crystal & symmetry & functional & calculated smallest vertical gap relative to the band gap E$_{g}$, both from DD-RSH-CAM [eV] \\
\hline
AgZn$_{2}$BO$_{4}$ & I-42m & DD-RSH-CAM with spin-orbit coupling & 1.07 \\
XeTe$_{2}$O$_{2}$F$_{10}$ & P2$_{1}$/c & DD-RSH-CAM with spin-orbit coupling & 0.01 \\
PbCuAsO4 & P-1 & DD-RSH-CAM with spin-orbit coupling & 0.15 \\
Zn2InGaO5 & P63/mmc & DD-RSH-CAM with spin-orbit coupling & 0.00 \\
CdSb$_{2}$S$_{4}$ & C2/m & DD-RSH-CAM with spin-orbit coupling & 0.18 \\
AgCd2AlS4 & I-42m & DD-RSH-CAM with spin-orbit coupling & 0.04 \\
Cs$_{2}$S$_{2}$O$_{6}$ & P6$_{3}$mc & DD-RSH-CAM with spin-orbit coupling & 0.00 \\
wurtzite CdS & P6$_{3}$mc & DD-RSH-CAM with spin-orbit coupling & 0.00 \\
AgCd$_{2}$AlTe$_{4}$ & I-42m & DD-RSH-CAM with spin-orbit coupling & 0.00 \\
ordered Cd$_{0.25}$Zn$_{0.75}$Se & P-43m & DD-RSH-CAM with spin-orbit coupling & 0.00 \\
ordered Mg$_{0.75}$Cd$_{0.25}$Se & Pmn2$_{1}$ & DD-RSH-CAM with spin-orbit coupling & 0.00 \\
CdZn3S4 & P-43m & DD-RSH-CAM with spin-orbit coupling & 0.00 \\